Computed values

Formula  Space group  Case  Theory  Result
Ti$_3$InS$_6$  P-3m1, trigonal  neutral S vacancy (V$_\text{S}$) (site 2 of 3), 30-atom cell  rVV10  density of electronic states g(E) within roughly 0.4 eV on either side of the Fermi level 0.582 states/eV per atom
Pt$_2$S$_2$SeTe  Cm, monoclinic  neutral S-on-Pt antisite defect (S$_\text{Pt}$) (next to 3 S, 1 Se and 2 Te), 36-atom cell, from the pure elements  r2SCAN+D3(BJ)  formation energy 2.27 eV